First-principles data

Nb6AlSi2C3 (Cmcm, orthorhombic) by DFT (r2SCAN) → mean interatomic distance between silicon and its 12 nearest neighbouring atoms 2.941 Å
Mn16SiGe (C2/m, monoclinic) by DFT (r2SCAN) → mean interatomic distance between silicon and its 12 nearest neighbouring atoms 2.523 Å, mean interatomic distance between germanium and its 12 nearest neighbouring atoms 2.547 Å